Si(001)-(2×1) with SB steps having rebonded edges and H passivation away from the reaction site, reaction SiH3CH3(g) → SiH2CH3* + H* (dissociative adsorption; SiH2CH3 goes to the Ge atom and H to the Si atom) at two neighbouring rebonded atoms at a step's foot (bare Si and bare Ge), in-plane supercell area 4.73 nm² by r²SCAN+rVV10 -> length of the new Si-Ge bond in the product 2.38 Å, length of the new H-Si bond in the product 1.49 Å